WC gives the (100) surface of PtIrSi$_2$ in Pmn2$_1$ (film thickness 7.1 Å) a work function Φ of 5.0 eV.